Computed values

Q: What does r²SCAN molecular dynamics give for the recoil ejection of O from the surface of pristine rutile TiO₂(110) (kick along the outward normal to the O atom, which has 2 O-Ti bonds to the surface and is outermost, 1.15 nm² cell at 0 K) (remark: not checked against measurements)?
A: The estimated outward kinetic energy of the ejected O atom after a recoil of 8.89 eV is 0.19 eV and the estimated outward kinetic energy of the ejected O atom after a recoil of 11.74 eV is 3.27 eV.